CrIr3 (P63/mmc) / GGA-PBEsol / isotropic aggregate VS: 3.239 km s⁻¹ / Debye temperature from elastic constants: 451.7 K
TiCu5Au4 (C2/m) / EAM (force field) / isotropic aggregate VS: 1.463 km s⁻¹ / Debye temperature from elastic constants: 201.8 K
VSn2O6 (C2/m) / MACE-MPA-0 (machine-learned potential) / isotropic aggregate VS: 3.107 km s⁻¹ / Debye temperature from elastic constants: 447.8 K
La₄N₂SSe₂ (C2/m, No. 12) / GGA-PBEsol / isotropic aggregate VS: 2.186 km s⁻¹ / Debye temperature from elastic constants: 253.7 K
Sr₂InGa₃S₈ (P222, No. 16) / PET-MAD-S 1.6 (machine-learned potential) / isotropic aggregate VS: 2.487 km s⁻¹ / Debye temperature from elastic constants: 283.6 K
NiPt₃Ag₂Cu₂Al₈ (Fmm2, No. 42) / EAM (force field) / isotropic aggregate VS: 2.249 km s⁻¹ / Debye temperature from elastic constants: 304.0 K
FeMn₃Co₂Pt₄ (Amm2, No. 38) / PET-OMat-S (machine-learned potential) (remark: not the ground state) / isotropic aggregate VS: 1.510 km s⁻¹ / Debye temperature from elastic constants: 211.6 K
Cu₂PtNiAl₄ (P4/mmm, No. 123) / GGA-PBEsol / isotropic aggregate VS: 2.691 km s⁻¹ / Debye temperature from elastic constants: 383.6 K
CuAg₃Zn₂Ge₂Se₈ (C2, No. 5) / PET-OMat-S (machine-learned potential) / isotropic aggregate VS: 1.869 km s⁻¹ / Debye temperature from elastic constants: 213.8 K
ZnHg3S2Se2 (C2) / GGA-PBEsol / isotropic aggregate VS: 1.577 km s⁻¹ / Debye temperature from elastic constants: 179.8 K
Mn4VPtC2 (Immm) / MACE-MPA-0 (machine-learned potential) (remark: doubtful: it relaxed to a cell whose proportions differ from the given one's by over 8%) / isotropic aggregate VS: 3.063 km s⁻¹ / Debye temperature from elastic constants: 465.8 K
NiPtTe₁₀ (C2/m, No. 12) / SevenNet-l3i5 (machine-learned potential) / isotropic aggregate VS: 1.146 km s⁻¹ / Debye temperature from elastic constants: 122.2 K
NiPd₇Cu₂ (Amm2, No. 38) / MACE-MPA-0 (machine-learned potential) / isotropic aggregate VS: 2.224 km s⁻¹ / Debye temperature from elastic constants: 305.4 K
Y₂Sc₂GeBiTe₂ (P2/m, No. 10) / PET-MAD-S 1.6 (machine-learned potential) / isotropic aggregate VS: 2.486 km s⁻¹ / Debye temperature from elastic constants: 272.2 K
Sr4Ni4Sn7Si (Cm) / SevenNet-0 (machine-learned potential) / isotropic aggregate VS: 1.640 km s⁻¹ / Debye temperature from elastic constants: 190.4 K
Zr₅TiBSb₂ (Amm2, No. 38) / PET-OMat-S (machine-learned potential) / isotropic aggregate VS: 3.068 km s⁻¹ / Debye temperature from elastic constants: 373.6 K
Ag₃AuSn₄Sb₄ (P4̄3m, No. 215) / AM05 / isotropic aggregate VS: 0.722 km s⁻¹ / Debye temperature from elastic constants: 83.47 K
ZrCoC (P-62m) / GGA-PBEsol / isotropic aggregate VS: 3.484 km s⁻¹ / Debye temperature from elastic constants: 521.9 K
LaY₄Bi₄Sb (Immm, No. 71) / MACE-MPA-0 (machine-learned potential) / isotropic aggregate VS: 2.011 km s⁻¹ / Debye temperature from elastic constants: 208.2 K
TaV₃B₄ (Cm, No. 8) / PET-MAD-S 1.6 (machine-learned potential) / isotropic aggregate VS: 5.148 km s⁻¹ / Debye temperature from elastic constants: 792.3 K
AgAuSb₂Te₂ (Cm, No. 8) / r²SCAN / isotropic aggregate VS: 1.409 km s⁻¹ / Debye temperature from elastic constants: 152.6 K
Mg3La3Cu3As2P4 (Cm) / PET-MAD-S 1.6 (machine-learned potential) / isotropic aggregate VS: 2.897 km s⁻¹ / Debye temperature from elastic constants: 345.9 K
Sc₂Ag₂Ti₂Se₅S₃ (Cm, No. 8) / PET-OMAD-S (machine-learned potential) / isotropic aggregate VS: 1.963 km s⁻¹ / Debye temperature from elastic constants: 236.8 K
Hf3ZrTi4As4 (Amm2) / r²SCAN / isotropic aggregate VS: 2.930 km s⁻¹ / Debye temperature from elastic constants: 375.5 K
FePd4Ni7 (P2/m) / PET-OMat-S (machine-learned potential) / isotropic aggregate VS: 2.658 km s⁻¹ / Debye temperature from elastic constants: 380.9 K
Ba₂Ag₄Sn₂SeS₅Te₂ (P1, No. 1) / SevenNet-l3i5+D3(BJ) (machine-learned potential) / isotropic aggregate VS: 1.399 km s⁻¹ / Debye temperature from elastic constants: 156.9 K
ScAl₃Ge₂Se₂ (I4/mmm, No. 139) / GGA-PBEsol / isotropic aggregate VS: 2.604 km s⁻¹ / Debye temperature from elastic constants: 322.9 K / ω_max(Γ) of the simulation cell: 268.8 cm-1
InAl₃As₃P (Pm, No. 6) / PET-OMat-S (machine-learned potential) / isotropic aggregate VS: 3.082 km s⁻¹ / Debye temperature from elastic constants: 353.0 K
SnGe₄CSi₂ (P1, No. 1) / r²SCAN / isotropic aggregate VS: 3.607 km s⁻¹ / Debye temperature from elastic constants: 438.2 K
Ag₂Si₄Bi₅As (P1, No. 1) / PET-OMAD-S (machine-learned potential) / isotropic aggregate VS: 1.076 km s⁻¹ / Debye temperature from elastic constants: 118.2 K
Ba₄Cd₂AsP₃ (Cm, No. 8) / PET-OMat-S (machine-learned potential) / isotropic aggregate VS: 1.750 km s⁻¹ / Debye temperature from elastic constants: 184.0 K
Mo12Co3Ir (Fm-3) / PET-OMat-S (machine-learned potential) / isotropic aggregate VS: 2.931 km s⁻¹ / Debye temperature from elastic constants: 399.6 K